First-principles data

Ti2Nb2Ge7Si in C2, neutral Ge-on-Nb antisite (next to 9 Ge and 1 Si), 24-atom cell, from the pure elements | DFT (PBEsol) | E_form: 3.53 eV
Pb3SnTe4 in Cmmm, No. 65, neutral missing tellurium atom (next to 5 Pb and 1 Sn), 32-atom cell, from the pure elements | r2SCAN+rVV10 | E_form: 2.43 eV
monoclinic Rb2KYF6, neutral missing yttrium atom, 40-atom cell, from the pure elements | DFT (PBEsol) | E_form: 18.53 eV
Ti5In3 in Cmmm, No. 65, neutral missing indium atom (next to 4 In and 8 Ti), 32-atom cell, In-rich | MACE-MPA-0 (machine-learned potential) | E_form: 2.02 eV
InGa2P3 in P2, No. 3, neutral gallium-on-phosphorus antisite defect (next to 2 Ga and 2 In), 24-atom cell, from the pure elements | HSE06 hybrid DFT (remark: doubtful: it includes the strain energy of another functional's geometry) | E_form: 2.62 eV
VSbO5 in C2/c, No. 15, neutral copper interstitial defect, 28-atom cell, from the pure elements | r2SCAN+D3(BJ)-ATM (remark: doubtful: it includes the strain energy of another functional's geometry) | E_form: 0.48 eV
LaAg2Al2 in P4/nmm, No. 129, neutral missing silver atom (5-fold site), 40-atom cell, from the pure elements | r2SCAN+SOC | E_form: 1.09 eV
Mn3AlB4 in Pmmm, No. 47, neutral aluminum-on-boron antisite defect (3-fold site), 32-atom cell, from the pure elements | HSE06 hybrid DFT (remark: doubtful: it includes the strain energy of another functional's geometry) | E_form: 5.10 eV
Ca2RhPt3 in R-3m, No. 166, neutral hydrogen interstitial defect, 24-atom cell, from the pure elements | PET-MAD-S 1.6 (machine-learned potential) | E_form: 0.03 eV
Sn4S3Se4Te in R3m, No. 160, neutral tellurium-on-tin antisite defect (next to 3 S and 3 Se), 24-atom cell, from the pure elements | optB88-vdW (remark: doubtful: it includes the strain energy of another functional's geometry) | E_form: 1.27 eV
Sc10Ga3Bi3 in P-62m, No. 189, neutral oxygen interstitial defect, 32-atom cell, from the pure elements | HSE06 hybrid DFT (remark: doubtful: it includes the strain energy of another functional's geometry) | E_form: -5.54 eV
Nb2WMoSi8 in Cmm2, neutral Si vacancy (next to 4 Nb, 5 Si and 1 W), 36-atom cell, from the pure elements | DFT (PBEsol) | E_form: 3.38 eV
MnTiF6 in Fm-3m, neutral Ti vacancy, 32-atom cell, from the pure elements | DFT (PBEsol) | E_form: 10.12 eV
alpha-UO3 in P-3m1, neutral U vacancy, 36-atom cell, O-rich | r2SCAN meta-GGA (remark: doubtful: it includes the strain energy of another functional's geometry) | E_form: 8.31 eV
CoNi7 in P-6m2, neutral Co-on-Ni antisite (site 3 of 3), 24-atom cell, Ni-rich | r2SCAN meta-GGA | E_form: -0.44 eV
CdGa5Al5O16 in Cm, No. 8, neutral missing oxygen atom (site 12 of 12), 27-atom cell, from the pure elements | r2SCAN meta-GGA | E_form: 5.12 eV
MgRh6Si4 in P-6m2, neutral Si vacancy (9-fold site), 33-atom cell, from the pure elements | r2SCAN meta-GGA | E_form: 4.90 eV
Hf8C3N3S2 in P-3m1, neutral N vacancy (site 2 of 2), 48-atom cell, from the pure elements | PET-OMAD-S (machine-learned potential) | E_form: 3.29 eV
Ba2TlNbO6 in R-3, No. 148, neutral hydrogen interstitial defect, 30-atom cell, from the pure elements | DFT (PBEsol) | E_form: 0.64 eV
anticotunnite lithium sulfide, neutral missing lithium atom (3-fold site), 48-atom cell, Li-rich | DFT (PBEsol) | E_form: 3.09 eV
pyrite-type palladium pernitride, neutral missing nitrogen atom, 48-atom cell, Pd-rich | PET-OMat-S (machine-learned potential) | E_form: 2.06 eV
Ga5AlPSb5 in P1, No. 1, neutral phosphorus-on-gallium antisite defect (site 4 of 5), 24-atom cell, from the pure elements | r2SCAN meta-GGA (remark: doubtful) | E_form: 1.99 eV
LaPtNiAl in R3m, No. 160, neutral nickel-on-aluminum antisite defect, 32-atom cell, from the pure elements | MACE-MPA-0 (machine-learned potential) | E_form: 1.26 eV
W5MoIr5Cu in Pm, No. 6, neutral missing tungsten atom (site 1 of 5), 24-atom cell, from the pure elements | SOGGA (remark: doubtful: it includes the strain energy of another functional's geometry) | E_form: 3.82 eV
AuAgSb in F-43m, neutral C interstitial, 24-atom cell, from the pure elements | r2SCAN+SOC | E_form: 5.45 eV
RbCa2Cl5 in Immm, neutral Cl vacancy (3-fold site), 32-atom cell, from the pure elements | r2SCAN meta-GGA | E_form: 4.81 eV
Ta2WCN2 in P3m1, neutral N vacancy (next to 6 Ta), 24-atom cell, from the pure elements | PET-OMAD-S (machine-learned potential) | E_form: 3.99 eV
SnGe11 in C222, No. 21, neutral missing germanium atom (site 5 of 5), 24-atom cell, Sn-rich | DFT (PBEsol) | E_form: 2.24 eV
Mg5Ag5Zn2 in C2/m, No. 12, neutral missing silver atom (13-fold site), 36-atom cell, from the pure elements | HSE06 hybrid DFT (remark: doubtful: it includes the strain energy of another functional's geometry) | E_form: 0.88 eV
NiAuIn4 in P4/mmm, No. 123, neutral missing indium atom, 24-atom cell, from the pure elements | SevenNet-0 (machine-learned potential) | E_form: 0.91 eV
Ge11Si5 in P3m1, No. 156, neutral missing germanium atom (site 2 of 11), 48-atom cell, Si-rich | optB86b-vdW (remark: doubtful: it includes the strain energy of another functional's geometry) | E_form: 1.64 eV
tetragonal germanium disulfide in I-42d, No. 122, neutral native germanium interstitial, 30-atom cell, Ge-rich | DFT (PBEsol) | E_form: 1.41 eV